At the transition-state theory on r2SCAN+rVV10 level, MoCl5 adsorbed on a full inhibitor layer of (dimethylamino)trimethylsilane (bound by SiMe3(NMe2) → SiC5H14N* + ½ H2; 2.0 per nm²), less one molecule per cell, on bare Mo(110) (1.54 nm² cell) (remark: not checked against measurements; with estimated vibrations) shows an Arrhenius desorption activation energy of the intact molecule at 400 °C of 7.21 eV, a log10 of the desorption prefactor of the molecularly adsorbed species in s⁻¹ at 400 °C of 18.1, a common logarithm of k_des in s⁻¹ for the molecularly adsorbed species leaving intact at 250 °C of -51.4, a common logarithm of k_des in s⁻¹ for the molecularly adsorbed species leaving intact at 400 °C of -35.9 and a common logarithm of k_des in s⁻¹ for the molecularly adsorbed species leaving intact at 550 °C of -26.1.
According to transition-state theory on ωB97M-V//r2SCAN+rVV10, bis(cyclopentadienyl)ruthenium adsorbed on a full inhibitor layer of acetic acid (bound by AcOH + NH2* → C2H3O2* + NH3; 4.3 per nm²) on amorphous Si3N4 with 4.3 NH2 and 4.3 NH per 100 Å² of surface (1.16 nm² cell) (remark: not checked against measurements; one patch of a glass that a learned potential made; the slab has a lower form; with estimated vibrations) has an Arrhenius desorption activation energy of the intact molecule at 250 °C of 0.75 eV, a common logarithm of k_des in s⁻¹ for the molecularly adsorbed species leaving intact at 150 °C of 7.3, a common logarithm of k_des in s⁻¹ for the molecularly adsorbed species leaving intact at 250 °C of 9.0 and a common logarithm of k_des in s⁻¹ for the molecularly adsorbed species leaving intact at 350 °C of 10.2.
According to transition-state theory on ωB97M-V//r2SCAN+rVV10, (tert-butyl)(dimethylamino)dimethylsilane adsorbed on amorphous Al2O3 surface with an OH density of 7.2 nm⁻² (1.11 nm² cell) (remark: not checked against measurements; one patch of a glass that a learned potential made; the slab has a lower form) has an Arrhenius desorption activation energy of the intact molecule at 250 °C of 1.00 eV, a common logarithm of k_des in s⁻¹ for the molecularly adsorbed species leaving intact at 150 °C of 7.2, a common logarithm of k_des in s⁻¹ for the molecularly adsorbed species leaving intact at 250 °C of 9.5, a common logarithm of k_des in s⁻¹ for the molecularly adsorbed species leaving intact at 350 °C of 11.0 and a common logarithm of k_des in s⁻¹ for the molecularly adsorbed species leaving intact at 450 °C of 12.1.
At the transition-state theory on r2SCAN+rVV10 level, tetrakis(tert-butoxo)hafnium adsorbed on a full inhibitor layer of 3-hexyne (bound by hexyne → C6H9* + ½ H2; 3.2 per nm²) on clean Ru(0001) (1.57 nm² cell) (remark: not checked against measurements; with estimated vibrations) shows an Arrhenius desorption activation energy of the intact molecule at 250 °C of 0.91 eV, a log10 of the desorption prefactor of the molecularly adsorbed species in s⁻¹ at 250 °C of 20.8, a common logarithm of k_des in s⁻¹ for the molecularly adsorbed species leaving intact at 150 °C of 10.0 and a common logarithm of k_des in s⁻¹ for the molecularly adsorbed species leaving intact at 250 °C of 12.1.
According to transition-state theory on HSE06-D3(BJ)//r2SCAN+rVV10, bis(ethylcyclopentadienyl)ruthenium adsorbed on a full inhibitor layer of trimethoxy(propyl)silane (bound by Si(nPr)(OMe)3 + H* → SiC5H13O2* + CH4O; 2.3 per nm²) on hydroxylated m-ZrO2(-111), bridging OH coverage 4.5 nm⁻² (1.33 nm² cell) (remark: not checked against measurements; with estimated vibrations) has an Arrhenius desorption activation energy of the intact molecule at 250 °C of 0.67 eV, a common logarithm of k_des in s⁻¹ for the molecularly adsorbed species leaving intact at 150 °C of 10.3, a common logarithm of k_des in s⁻¹ for the molecularly adsorbed species leaving intact at 250 °C of 11.8 and a common logarithm of k_des in s⁻¹ for the molecularly adsorbed species leaving intact at 350 °C of 12.8.
According to transition-state theory on r2SCAN+rVV10, MoO2Cl2 adsorbed on a full inhibitor layer of benzotriazole (bound by benzotriazole + OH* → C6H4N3* + H2O; 2.1 per nm²), less one molecule per cell, on amorphous SiO2 surface with an OH density of 4.1 nm⁻² (1.45 nm² cell) (remark: not checked against measurements; a better pose may have been missed; one patch of a glass that a learned potential made; the reference layer relaxed to a lower form; the slab has a lower form; with estimated vibrations) has an Arrhenius desorption activation energy of the intact molecule at 400 °C of 0.85 eV, a log10 of the desorption prefactor of the molecularly adsorbed species in s⁻¹ at 400 °C of 17.5, a common logarithm of k_des in s⁻¹ for the molecularly adsorbed species leaving intact at 250 °C of 9.3, a common logarithm of k_des in s⁻¹ for the molecularly adsorbed species leaving intact at 400 °C of 11.1 and a common logarithm of k_des in s⁻¹ for the molecularly adsorbed species leaving intact at 550 °C of 12.3.
According to transition-state theory on r2SCAN+rVV10, H2 adsorbed on a full inhibitor layer of aniline (bound by aniline + OH* → C6H6N* + H2O; 2.7 per nm²) on amorphous TiO2 surface with an OH density of 4.1 nm⁻² (1.46 nm² cell) (remark: this method missed its lab check on layers' densities and losses; one patch of a glass that a learned potential made) has an Arrhenius desorption activation energy of the intact molecule at 250 °C of 0.06 eV, a log10 of the desorption prefactor of the molecularly adsorbed species in s⁻¹ at 250 °C of 13.2, a common logarithm of k_des in s⁻¹ for the molecularly adsorbed species leaving intact at 150 °C of 12.5, a common logarithm of k_des in s⁻¹ for the molecularly adsorbed species leaving intact at 250 °C of 12.6, a common logarithm of k_des in s⁻¹ for the molecularly adsorbed species leaving intact at 350 °C of 12.7 and a common logarithm of k_des in s⁻¹ for the molecularly adsorbed species leaving intact at 450 °C of 12.8.
According to transition-state theory on rev-vdW-DF2//r2SCAN+rVV10, HfCl4 adsorbed on a full inhibitor layer of methanesulfonic acid (bound by MeSO3H → CH3SO3* + ½ H2; 5.4 per nm²), less one molecule per cell, on clean Cu(111) (1.48 nm² cell) (remark: not checked against measurements; the inhibitors move aside, over an unknown barrier; the reference layer relaxed to a lower form; with estimated vibrations) has an Arrhenius desorption activation energy of the intact molecule at 250 °C of 1.79 eV, a common logarithm of k_des in s⁻¹ for the molecularly adsorbed species leaving intact at 150 °C of -4.5, a common logarithm of k_des in s⁻¹ for the molecularly adsorbed species leaving intact at 250 °C of -0.4 and a common logarithm of k_des in s⁻¹ for the molecularly adsorbed species leaving intact at 350 °C of 2.4.
At the transition-state theory on r2SCAN+rVV10 level, (cyclopentadienyl)trimethoxohafnium adsorbed on a full inhibitor layer of acetylacetone (enol) (bound by Hacac → C5H7O2* + ½ H2; 2.7 per nm²), less one molecule per cell, on clean W(110) (1.48 nm² cell) (remark: not checked against measurements; with estimated vibrations) shows an Arrhenius desorption activation energy of the intact molecule at 250 °C of 2.36 eV, a log10 of the desorption prefactor of the molecularly adsorbed species in s⁻¹ at 250 °C of 24.4, a common logarithm of k_des in s⁻¹ for the molecularly adsorbed species leaving intact at 150 °C of -3.8, a common logarithm of k_des in s⁻¹ for the molecularly adsorbed species leaving intact at 250 °C of 1.6 and a common logarithm of k_des in s⁻¹ for the molecularly adsorbed species leaving intact at 350 °C of 5.2.
According to transition-state theory on optB88-vdW//r2SCAN+rVV10, MoCl5 adsorbed on a full inhibitor layer of acetylacetone (enol) (bound by Hacac → C5H7O2* + ½ H2; 2.7 per nm²), less one molecule per cell, on bare Co(0001) (1.47 nm² cell) (remark: not checked against measurements; the inhibitors move aside, over an unknown barrier; with estimated vibrations) has an Arrhenius desorption activation energy of the intact molecule at 400 °C of 4.18 eV, a common logarithm of k_des in s⁻¹ for the molecularly adsorbed species leaving intact at 250 °C of -22.4, a common logarithm of k_des in s⁻¹ for the molecularly adsorbed species leaving intact at 400 °C of -13.4 and a common logarithm of k_des in s⁻¹ for the molecularly adsorbed species leaving intact at 550 °C of -7.7.
According to transition-state theory on HSE06-D3(BJ)//r2SCAN+rVV10, H2 adsorbed on Cu2O(100) with 5.6 bridging OH per nm² (a model of copper's native oxide), carrying the product of O-H* + RuO4 → O-RuO3(OH)* (1.43 nm² cell) (remark: not checked against measurements; the precursor's own reaction is doubtful) has an Arrhenius desorption activation energy of the intact molecule at 250 °C of 0.02 eV, a common logarithm of k_des in s⁻¹ for the molecularly adsorbed species leaving intact at 150 °C of 12.7, a common logarithm of k_des in s⁻¹ for the molecularly adsorbed species leaving intact at 250 °C of 12.8, a common logarithm of k_des in s⁻¹ for the molecularly adsorbed species leaving intact at 350 °C of 12.8 and a common logarithm of k_des in s⁻¹ for the molecularly adsorbed species leaving intact at 450 °C of 12.8.
According to transition-state theory on ωB97M-V//r2SCAN+rVV10, (dimethylamino)trimethylsilane adsorbed on Si(100)(2×1) saturated with one OH/H pair per dimer (all OH on one side of the row) (1.18 nm² cell) (remark: not checked against measurements) has an Arrhenius desorption activation energy of the intact molecule at 250 °C of 0.70 eV, a common logarithm of k_des in s⁻¹ for the molecularly adsorbed species leaving intact at 150 °C of 9.6, a common logarithm of k_des in s⁻¹ for the molecularly adsorbed species leaving intact at 250 °C of 11.2, a common logarithm of k_des in s⁻¹ for the molecularly adsorbed species leaving intact at 350 °C of 12.3 and a common logarithm of k_des in s⁻¹ for the molecularly adsorbed species leaving intact at 450 °C of 13.0.
At the transition-state theory on rev-vdW-DF2//r2SCAN+rVV10 level, bis(tert-butylimido)bis(dimethylamido)molybdenum adsorbed on a full inhibitor layer of bis(dimethylamino)dimethylsilane (bound by SiMe2(NMe2)2 → SiC4H12N* + C2H6N*; 1.1 per nm²), less one molecule per cell, on TiN (100), bare (1.78 nm² cell) (remark: not checked against measurements; with estimated vibrations) shows an Arrhenius desorption activation energy of the intact molecule at 250 °C of 2.90 eV, a common logarithm of k_des in s⁻¹ for the molecularly adsorbed species leaving intact at 150 °C of -10.4, a common logarithm of k_des in s⁻¹ for the molecularly adsorbed species leaving intact at 250 °C of -3.8 and a common logarithm of k_des in s⁻¹ for the molecularly adsorbed species leaving intact at 350 °C of 0.7.
According to transition-state theory on rev-vdW-DF2//r2SCAN+rVV10, RuO4 adsorbed on amorphous HfO2 surface with an OH density of 6.7 nm⁻² (1.19 nm² cell) (remark: not checked against measurements; a structure isn't fully relaxed; one patch of a glass that a learned potential made) has an Arrhenius desorption activation energy of the intact molecule at 250 °C of 0.55 eV, a common logarithm of k_des in s⁻¹ for the molecularly adsorbed species leaving intact at 150 °C of 9.3, a common logarithm of k_des in s⁻¹ for the molecularly adsorbed species leaving intact at 250 °C of 10.6, a common logarithm of k_des in s⁻¹ for the molecularly adsorbed species leaving intact at 350 °C of 11.4 and a common logarithm of k_des in s⁻¹ for the molecularly adsorbed species leaving intact at 450 °C of 12.0.